1. orthorhombic SmTlPb2 (Cmcm, no. 63): r2SCAN (remark: 4f levels left out) calculated bandgap 0.00 eV
2. cubic Pd3O4 (Pm-3n, no. 223): PBE maximum local magnetic moment 0.08 Bohr magnetons, net magnetization 0.07 T, absolute value of the spin polarization at E_F 22 %, min(E_non-FM) − E_FM 1 meV per magnetic atom